First-principles data

crystal & space group & case & theory & remark & result \\
\hline
rhombohedral ZnInGaO$_{4}$ & R3m, no. 160 & substitutional Zr on the Zn site, in the growth that favours it most, with chemical potentials relative to the elements of -5.1 eV for Zr and -0.21 eV for Zn & r2SCAN with HSE06 band edges + a hydrogenic model with r2SCAN's band mass & not checked against measurements & formation energy in the +1 charge state with the Fermi level at the valence band maximum -1.78 eV; formation energy in the 0 charge state with the Fermi level at the valence band maximum 1.22 eV \\
yttrium aluminum garnet (Y$_{3}$Al$_{5}$O$_{12}$) & - & substitutional La on the Al site, on the 16a site with 6 O neighbours at a mean 1.92 Å, in the growth that favours it most, with chemical potentials relative to the elements of -7.91 eV for La and -6.85 eV for Al & r2SCAN with HSE06 band edges + a polaron self-interaction correction & not converged with the cell's size; not checked against measurements & formation energy in the +1 charge state with the Fermi level at the valence band maximum 2.11 eV \\
2H-WSe2 & P63/mmc & Mn on W's site, in the growth that favours it most, with chemical potentials relative to the elements of -1.79 eV for Mn and -1.45 eV for W & r2SCAN+rVV10 with HSE06 band edges & a lower state may be missing; the defect may not keep this charge in a larger cell; not checked against measurements & formation energy in the -3 charge state with the Fermi level at the valence band maximum 5.89 eV \\
HfZrO4 & Cmmm & interstitial Zn, in the growth that favours it most, with chemical potentials relative to the elements of 0 eV for Zn & r2SCAN with HSE06 band edges & a lower state may be missing; not checked against measurements & formation energy in the +2 charge state with the Fermi level at the valence band maximum -4.68 eV; formation energy ΔE$_{f}$ with the Fermi level at the center of the bandgap 0.62 eV \\
α-Si$_{3}$N$_{4}$ & - & substitutional Ga on the Si site, on the 6c site with 4 N neighbours at a mean 1.73 Å, in the growth that favours it most, with chemical potentials relative to the elements of -0.27 eV for Ga and -1.6 eV for Si & r2SCAN with HSE06 band edges & the defect may not keep this charge in a larger cell; not checked against measurements & formation energy in the +1 charge state with the Fermi level at the valence band maximum 2.81 eV \\
4H-SiC & P6$_{3}$mc, no. 186 & substitutional Sb on the Si site, on the 2b site with 4 C neighbours at a mean 1.89 Å, in the growth that favours it most, with chemical potentials relative to the elements of 0 eV for Sb and -0.59 eV for Si & r2SCAN with HSE06 band edges + a hydrogenic model with r2SCAN's band mass & not checked against measurements & formation energy in the 0 charge state with the Fermi level at the valence band maximum 4.57 eV \\
InAs & - & substitutional F on the As site, in the growth that favours it most, with chemical potentials relative to the elements of -3.79 eV for F and -0.72 eV for As & r2SCAN+rVV10 with HSE06 band edges & not checked against measurements & formation energy in the 0 charge state with the Fermi level at the valence band maximum 1.53 eV \\
ferroelectric orthorhombic ZrO$_{2}$ & - & substitutional Be on the Zr site, in the growth that favours it most, with chemical potentials relative to the elements of -4.85 eV for Be and -8.99 eV for Zr & r2SCAN with HSE06 band edges & not checked against measurements & formation energy in the 0 charge state with the Fermi level at the valence band maximum 4.07 eV; formation energy in the -1 charge state with the Fermi level at the valence band maximum 6.00 eV; formation energy in the -2 charge state with the Fermi level at the valence band maximum 7.08 eV; formation energy ΔE$_{f}$ with the Fermi level at the center of the bandgap 1.58 eV \\
2H-MoTe$_{2}$ & - & interstitial Cl atom, in the growth that favours it most, with chemical potentials relative to the elements of -1.38 eV for Cl & r2SCAN+rVV10 with HSE06 band edges & a lower state may be missing; not converged with the cell's size; not checked against measurements & formation energy in the +1 charge state with the Fermi level at the valence band maximum 2.26 eV; formation energy in the -1 charge state with the Fermi level at the valence band maximum 3.03 eV; formation energy ΔE$_{f}$ with the Fermi level at the center of the bandgap 2.43 eV \\
monoclinic Al$_{7}$BN$_{8}$ & Cm, no. 8 & substitutional Ta on the Al site, an ordered alloy, on the 4b site with 4 N neighbours at a mean 1.90 Å, in the growth that favours it most, with chemical potentials relative to the elements of -0.86 eV for Ta and -1.42 eV for Al & r2SCAN with HSE06 band edges & the host itself is unstable; the chemical potentials are unsure; the defect may not keep this charge in a larger cell; an unsure finite-size correction; not checked against measurements & formation energy in the -4 charge state with the Fermi level at the valence band maximum 23.20 eV \\
ZnTe & - & substitutional Ag on the Zn site, in the growth that favours it most, with chemical potentials relative to the elements of -0.12 eV for Ag and -1.07 eV for Zn & r2SCAN+rVV10 with HSE06 band edges & not checked against measurements & formation energy in the 0 charge state with the Fermi level at the valence band maximum 0.90 eV; formation energy in the -1 charge state with the Fermi level at the valence band maximum 1.11 eV; formation energy ΔE$_{f}$ with the Fermi level at the center of the bandgap -0.05 eV \\
orthorhombic GeAsSe & Pnna, no. 52 & substitutional S on the Se site, in the growth that favours it most, with chemical potentials relative to the elements of -0.44 eV for S and -0.29 eV for Se & r2SCAN+rVV10 with HSE06 band edges & not checked against measurements & formation energy in the 0 charge state with the Fermi level at the valence band maximum 0.01 eV; formation energy ΔE$_{f}$ with the Fermi level at the center of the bandgap 0.01 eV \\
ferroelectric orthorhombic HfO$_{2}$ & - & interstitial W atom, in the growth that favours it most, with chemical potentials relative to the elements of 0 eV for W & r2SCAN with HSE06 band edges & a lower state may be missing; not checked against measurements & formation energy in the +3 charge state with the Fermi level at the valence band maximum -2.40 eV; formation energy in the +2 charge state with the Fermi level at the valence band maximum 0.41 eV; formation energy in the +1 charge state with the Fermi level at the valence band maximum 4.07 eV; formation energy in the 0 charge state with the Fermi level at the valence band maximum 8.35 eV; formation energy ΔE$_{f}$ with the Fermi level at the center of the bandgap 6.49 eV \\
Ge & - & Mo on a lattice site, in the growth that favours it most, with chemical potentials relative to the elements of -0.43 eV for Mo and 0 eV for Ge & r2SCAN with HSE06 band edges & an unsure finite-size correction; not checked against measurements & formation energy in the 0 charge state with the Fermi level at the valence band maximum 3.02 eV; formation energy in the -1 charge state with the Fermi level at the valence band maximum 3.70 eV; formation energy ΔE$_{f}$ with the Fermi level at the center of the bandgap 3.02 eV \\
wurtzite BeO & P63mc & Li on Be's site, in the growth that favours it most, with chemical potentials relative to the elements of -2.45 eV for Li and -4.85 eV for Be & r2SCAN with HSE06 band edges + a polaron self-interaction correction & not checked against measurements & formation energy in the 0 charge state with the Fermi level at the valence band maximum 1.69 eV \\
ZnSe & - & substitutional Sn on the Se site, with the pure elements as reservoirs & DFT-HSE06 & not checked against measurements & formation energy in the -1 charge state with the Fermi level at the valence band maximum 6.13 eV; formation energy in the -2 charge state with the Fermi level at the valence band maximum 8.44 eV \\
romarchite (SnO) & - & substitutional Li on the Sn site, in the growth that favours it most, with chemical potentials relative to the elements of -1.95 eV for Li and 0 eV for Sn & r2SCAN+rVV10 with HSE06 band edges & an unsure finite-size correction; not checked against measurements & formation energy in the -1 charge state with the Fermi level at the valence band maximum 0.62 eV; formation energy ΔE$_{f}$ with the Fermi level at the center of the bandgap 0.48 eV \\
tetragonal GeSi$_{3}$ & P-4m2, no. 115 & substitutional Sb on the Ge site, an ordered alloy, in the growth that favours it most, with chemical potentials relative to the elements of 0 eV for Sb and 0 eV for Ge & r2SCAN with HSE06 band edges + a hydrogenic model with r2SCAN's band mass & not checked against measurements & formation energy in the 0 charge state with the Fermi level at the valence band maximum 1.09 eV \\
rutile TiO$_{2}$ & - & substitutional Ag on the Ti site, in the growth that favours it most, with chemical potentials relative to the elements of 0 eV for Ag and -7.76 eV for Ti & r2SCAN with HSE06 band edges & not checked against measurements & formation energy in the +1 charge state with the Fermi level at the valence band maximum 2.80 eV; formation energy in the 0 charge state with the Fermi level at the valence band maximum 3.60 eV; formation energy in the -1 charge state with the Fermi level at the valence band maximum 4.59 eV; formation energy in the -2 charge state with the Fermi level at the valence band maximum 6.04 eV; formation energy in the -3 charge state with the Fermi level at the valence band maximum 7.90 eV; formation energy ΔE$_{f}$ with the Fermi level at the center of the bandgap 2.66 eV \\
wurtzite AlN & P63mc & interstitial Fe, in the growth that favours it most, with chemical potentials relative to the elements of 0 eV for Fe & r2SCAN with HSE06 band edges & a lower state may be missing; not checked against measurements & formation energy in the +2 charge state with the Fermi level at the valence band maximum 0.74 eV; formation energy in the +1 charge state with the Fermi level at the valence band maximum 3.15 eV; formation energy in the 0 charge state with the Fermi level at the valence band maximum 6.93 eV; formation energy in the -1 charge state with the Fermi level at the valence band maximum 12.43 eV; formation energy in the -2 charge state with the Fermi level at the valence band maximum 18.42 eV; formation energy ΔE$_{f}$ with the Fermi level at the center of the bandgap 5.95 eV \\
zinc-blende CdS & F-43m & interstitial Ta, in the growth that favours it most, with chemical potentials relative to the elements of -0.63 eV for Ta & r2SCAN with HSE06 band edges & a lower state may be missing; an unsure finite-size correction; not checked against measurements & formation energy in the +5 charge state with the Fermi level at the valence band maximum -1.54 eV; formation energy in the +4 charge state with the Fermi level at the valence band maximum -1.11 eV; formation energy in the +3 charge state with the Fermi level at the valence band maximum -0.08 eV; formation energy ΔE$_{f}$ with the Fermi level at the center of the bandgap 3.08 eV \\
trigonal Te & P3121 & interstitial O, in the growth that favours it most, with chemical potentials relative to the elements of -1.68 eV for O & r2SCAN+rVV10 with HSE06 band edges & an unsure finite-size correction; a lower state may be missing; not checked against measurements & formation energy in the 0 charge state with the Fermi level at the valence band maximum 1.23 eV; formation energy in the -2 charge state with the Fermi level at the valence band maximum 2.80 eV; formation energy ΔE$_{f}$ with the Fermi level at the center of the bandgap 1.23 eV \\
CuAu-I GaAlAs$_{2}$ & - & substitutional Ru on the Al site, an ordered alloy, in the growth that favours it most, with chemical potentials relative to the elements of -0.6 eV for Ru and -0.88 eV for Al & r2SCAN with HSE06 band edges & not checked against measurements & formation energy in the +1 charge state with the Fermi level at the valence band maximum 1.57 eV; formation energy in the 0 charge state with the Fermi level at the valence band maximum 2.48 eV; formation energy in the -1 charge state with the Fermi level at the valence band maximum 3.84 eV; formation energy in the -2 charge state with the Fermi level at the valence band maximum 5.58 eV; formation energy ΔE$_{f}$ with the Fermi level at the center of the bandgap 2.48 eV \\
rhombohedral BaTiO$_{3}$ & - & interstitial Ar atom, in the growth that favours it most, with chemical potentials relative to the elements of 0 eV for Ar & r2SCAN with HSE06 band edges & a lower state may be missing; not checked against measurements & formation energy in the +1 charge state with the Fermi level at the valence band maximum 6.18 eV \\